At the LDA level, wurtzite ZnO with Ca on 16.7% of the cation sites (stress-free, one quasi-random Zn40Ca8O48 cell) (remark: the same calculation in r2SCAN+rVV10 missed its lab check) shows a basal-plane high-frequency permittivity ε∞,11, 3 ∥ c of 4.49 and a high-frequency dielectric constant parallel to the c axis of 4.55.
At the PBEsol level, wurtzite AlN with B on 16.7% of the cation sites ((0001) film at -3% biaxial strain, one quasi-random Al40B8N48 cell) (remark: the same calculation in r2SCAN+rVV10 missed its lab check) shows a basal-plane high-frequency permittivity ε∞,11, 3 ∥ c of 4.61 and a high-frequency dielectric constant parallel to the c axis of 4.97.
At the r2SCAN+rVV10 level, wurtzite-type Al0.75Sc0.25N with zinc substituted on 8.33% and hafnium on 8.33% of the cation sites (fully relaxed Al28Sc12Hf4Zn4N48 supercell, one special quasi-random structure) (remark: this method missed its lab check) shows a basal-plane high-frequency permittivity ε∞,11, 3 ∥ c of 5.19 and a high-frequency dielectric constant parallel to the c axis of 5.48.
At the PBEsol level, wurtzite AlN with an Y cation site fraction of 25% and every dopant column along c fully occupied (Al36Y12N48 periodic cell, no epitaxial constraint, relaxed lattice) (remark: the same calculation in r2SCAN+rVV10 missed its lab check) shows a basal-plane high-frequency permittivity ε∞,11, 3 ∥ c of 5.47 and a high-frequency dielectric constant parallel to the c axis of 5.43.
At the HSE06 level, wurtzite-type AlN with gallium substituted on 16.7% and lutetium on 16.7% of the cation sites (fully relaxed Al32Ga8Lu8N48 supercell, one special quasi-random structure) (remark: the same calculation in r2SCAN+rVV10 missed its lab check) shows a basal-plane high-frequency permittivity ε∞,11, 3 ∥ c of 4.65 and a high-frequency dielectric constant parallel to the c axis of 4.80.
According to LDA, wurtzite-type AlN with beryllium substituted on 12.5% and hafnium on 12.5% of the cation sites (fully relaxed Al36Be6Hf6N48 supercell, one special quasi-random structure) (remark: the same calculation in r2SCAN+rVV10 missed its lab check) has a basal-plane high-frequency permittivity ε∞,11, 3 ∥ c of 5.06 and a high-frequency dielectric constant parallel to the c axis of 5.36.
At the r2SCAN level, Cd-substituted wurtzite ZnO (25% cation-site substitution) ((0001) growth plane, -1% biaxial strain, disorder represented by a single quasi-random Zn36Cd12O48 supercell) (remark: the same calculation in r2SCAN+rVV10 missed its lab check) shows a basal-plane high-frequency permittivity ε∞,11, 3 ∥ c of 4.95 and a high-frequency dielectric constant parallel to the c axis of 5.03.
According to PBEsol, wurtzite AlN with Sb on 33.3% of the cation sites (stress-free, one quasi-random Al32Sb16N48 cell) (remark: the same calculation in r2SCAN+rVV10 missed its lab check; the gap is narrow, which makes responses unsure) has a basal-plane high-frequency permittivity ε∞,11, 3 ∥ c of 11.64 and a high-frequency dielectric constant parallel to the c axis of 9.99.